compound & space group & case & functional & result \\
\hline
Nb$_6$MnMg & Pm$\bar{3}$, no. 200 & -2.4% [111] uniaxial strain & r2SCAN+SOC & atomic volume 17.1 Å3/atom \\
InGaAl3Sb5 & R3m & - & r2SCAN meta-GGA & computed E$_g$ 0.51 eV \\